Computed values

- TaCl3 [No. 12]: MS2 ΔE_f -1.23 eV per atom; vs measured: TaCl3 (phase not stated): formation enthalpy -581.6 kJ/mol (298 K)